BaSnZr2O6 (space group Pmm2), -0.5% biaxial strain in the (001) plane
functional: PBE0@PBE
calculated minimum direct band gap: 4.926 eV

AlBNSb (space group Pmm2), under 3 GPa
functional: PBE+D3(BJ)
V/N: 14.8 Å3/atom

HfCSi$_2$Te$_8$ (space group P3m1)
functional: rev-vdW-DF2
V/N: 56.4 Å3/atom

GeHf5N8 (space group I-4)
functional: DFT (r2SCAN)
electron effective mass: 1.17 mₑ

zincblende Si$_{0.5}$Ge$_{0.5}$ (space group F$\bar{4}$3m), +3.38% shear deformation between [110] and [001]
functional: GFN1-xTB (tight binding)
calculated minimum direct band gap: 1.716 eV

TbSc$_2$NiC$_4$ (space group C2/m)
functional: DFT (PBE)
E$_f$: -0.34 eV atom⁻¹

ZrSe$_2$ (space group P$\bar{3}$m1), -4.5% uniaxial strain parallel to [11$\bar{2}$0]
functional: GFN1-xTB (tight binding)
remark: doubtful: it relaxed to a cell whose proportions differ from the given one's by over 8%; without LO-TO splitting
highest phonon wavenumber at q = 0 (without LO–TO splitting): 205 cm-1

CsAu$_3$Se$_2$ (space group P$\bar{3}$m1), biaxial ε$_∥$ = -1.5%, (10$\bar{1}$0) plane
functional: MACE-MPA-0+D3(BJ) (machine-learned potential)
lowest Γ-point phonon frequency excluding acoustic modes (imaginary reported as negative): 33.38 cm-1